Simulation summary

[r2SCAN+rVV10] Tl2AgSrCl5 (space group Cmc21): average Bader volume of Tl = 30.1 Å³, average Bader volume of Ag = 21.8 Å³, average Bader volume of Sr = 18.6 Å³, average Bader volume of Cl = 30.5 Å³
[r2SCAN+rVV10] C17H14O3 (space group P-1): average Bader volume of C = 10.0 Å³, average Bader volume of H = 6.2 Å³, average Bader volume of O = 15.2 Å³
[r2SCAN+rVV10] rubidium hexabromoantimonate(IV) (space group Fm-3m, no. 225): average Bader volume of Rb = 29.3 Å³, average Bader volume of Sb = 17.3 Å³, average Bader volume of Br = 37.1 Å³
[r2SCAN+rVV10] TlCdPS₄ (space group P2₁/m, no. 11): average Bader volume of Tl = 29.5 Å³, average Bader volume of Cd = 16.8 Å³, average Bader volume of P = 9.8 Å³, average Bader volume of S = 26.9 Å³
[r2SCAN+U+rVV10] ScVO₂Cl₂ (space group Pmm2, no. 25): average Bader volume of Sc = 8.8 Å³, average Bader volume of V = 8.8 Å³, average Bader volume of O = 13.1 Å³, average Bader volume of Cl = 30.3 Å³
[DFT-r2SCAN] Mg₂Mn₃AlS₈ (space group C2/m, no. 12): average Bader volume of Mg = 6.4 Å³, average Bader volume of Mn = 10.2 Å³, average Bader volume of Al = 4.7 Å³, average Bader volume of S = 27.6 Å³
[r2SCAN+rVV10] La₃Cu₃Bi₄ (space group I-43d, no. 220): average Bader volume of La = 22.8 Å³, average Bader volume of Cu = 17.1 Å³, average Bader volume of Bi = 33.0 Å³
[DFT-r2SCAN] Gd₃Rh₂Cd₃ (space group P-62m, no. 189): average Bader volume of Gd = 18.4 Å³, average Bader volume of Rh = 24.9 Å³, average Bader volume of Cd = 26.1 Å³
[DFT-r2SCAN] Au₄SnSb₃ (space group Imm2, no. 44): average Bader volume of Au = 22.8 Å³, average Bader volume of Sn = 22.2 Å³, average Bader volume of Sb = 25.2 Å³
[r2SCAN+U] RbCo(SeO₄)₂ (space group P-1, no. 2): average Bader volume of Rb = 27.2 Å³, average Bader volume of Co = 7.5 Å³, average Bader volume of Se = 8.4 Å³, average Bader volume of O = 15.9 Å³
[r2SCAN+rVV10] Ca₁₀Bi₄O₃ (space group I4/mmm, no. 139): average Bader volume of Ca = 14.7 Å³, average Bader volume of Bi = 53.3 Å³, average Bader volume of O = 16.5 Å³
[DFT-r2SCAN] ScMgZr₂O (space group P4/mmm, no. 123): average Bader volume of Sc = 14.7 Å³, average Bader volume of Mg = 6.8 Å³, average Bader volume of Zr = 28.9 Å³, average Bader volume of O = 11.1 Å³
[r2SCAN+U] Ra₃U₄O₁₂ (space group C2/m, no. 12): average Bader volume of Ra = 26.8 Å³, average Bader volume of U = 16.4 Å³, average Bader volume of O = 15.8 Å³
[r2SCAN+rVV10] RbPH (space group P1, no. 1): average Bader volume of Rb = 30.1 Å³, average Bader volume of P = 34.9 Å³, average Bader volume of H = 11.4 Å³
[r2SCAN+U] CuMoF6 (space group I4/mmm): average Bader volume of Cu = 8.6 Å³, average Bader volume of Mo = 10.6 Å³, average Bader volume of F = 15.5 Å³
[DFT-r2SCAN] ZrTiNi (space group P4/nmm, no. 129): average Bader volume of Zr = 17.4 Å³, average Bader volume of Ti = 11.2 Å³, average Bader volume of Ni = 23.2 Å³
[DFT-r2SCAN] La₂Cu₃AuGa₄ (space group P-4m2, no. 115): average Bader volume of La = 22.0 Å³, average Bader volume of Cu = 16.8 Å³, average Bader volume of Au = 24.0 Å³, average Bader volume of Ga = 17.7 Å³
[DFT-r2SCAN] La₂Cu₃InAl₄ (space group P-4m2, no. 115): average Bader volume of La = 22.8 Å³, average Bader volume of Cu = 23.4 Å³, average Bader volume of In = 27.1 Å³, average Bader volume of Al = 13.8 Å³
[r2SCAN+rVV10] Mn₂Te₂Se (space group R-3m, no. 166): average Bader volume of Mn = 12.3 Å³, average Bader volume of Te = 35.2 Å³, average Bader volume of Se = 26.1 Å³
[DFT-r2SCAN] Sr₂Cu₃AuGa₄ (space group P-4m2, no. 115): average Bader volume of Sr = 18.4 Å³, average Bader volume of Cu = 18.2 Å³, average Bader volume of Au = 25.3 Å³, average Bader volume of Ga = 19.2 Å³
[r2SCAN+rVV10] FrAuO₂ (space group Cmcm, no. 63): average Bader volume of Fr = 40.6 Å³, average Bader volume of Au = 22.5 Å³, average Bader volume of O = 15.4 Å³
[DFT-r2SCAN] Bi₂Au₅F₂₁ (space group P-1, no. 2): average Bader volume of Bi = 15.2 Å³, average Bader volume of Au = 18.6 Å³, average Bader volume of F = 14.2 Å³
[r2SCAN+rVV10] LaAgSnSe₃ (space group Cmcm, no. 63): average Bader volume of Ag = 20.2 Å³, average Bader volume of La = 21.5 Å³, average Bader volume of Sn = 24.4 Å³, average Bader volume of Se = 30.6 Å³
[DFT-r2SCAN] La₂Ir₂Sn (space group C2/c, no. 15): average Bader volume of La = 21.8 Å³, average Bader volume of Ir = 25.3 Å³, average Bader volume of Sn = 24.5 Å³
[DFT-r2SCAN] Dy2Pd2Cd (space group P4/mbm): average Bader volume of Dy = 17.0 Å³, average Bader volume of Pd = 24.3 Å³, average Bader volume of Cd = 25.5 Å³
[DFT-r2SCAN] LaCo3Zn2 (space group P6/mmm): average Bader volume of La = 20.4 Å³, average Bader volume of Co = 15.3 Å³, average Bader volume of Zn = 14.0 Å³
[DFT-r2SCAN] YMg₃Ru (space group P2₁/m, no. 11): average Bader volume of Y = 17.8 Å³, average Bader volume of Mg = 15.3 Å³, average Bader volume of Ru = 46.2 Å³
[DFT-r2SCAN] Ti₅Ta₂Nb (space group Fmm2, no. 42): average Bader volume of Ti = 13.0 Å³, average Bader volume of Ta = 25.9 Å³, average Bader volume of Nb = 23.0 Å³
[DFT-r2SCAN] La₅AlSn₂ (space group I4/mcm, no. 140): average Bader volume of La = 28.8 Å³, average Bader volume of Al = 40.2 Å³, average Bader volume of Sn = 38.2 Å³
[DFT-r2SCAN] Zr₂GeN (space group P6₃/mmc, no. 194): average Bader volume of Zr = 13.7 Å³, average Bader volume of Ge = 23.5 Å³, average Bader volume of N = 12.6 Å³
[r2SCAN+rVV10] Li₂Ca₃Cl₈ (space group Cmce, no. 64): average Bader volume of Li = 3.8 Å³, average Bader volume of Ca = 13.1 Å³, average Bader volume of Cl = 34.8 Å³
[r2SCAN+U] Rb₃Ag₂PuCl₉ (space group C2/m, no. 12): average Bader volume of Rb = 30.4 Å³, average Bader volume of Ag = 18.5 Å³, average Bader volume of Pu = 18.7 Å³, average Bader volume of Cl = 33.0 Å³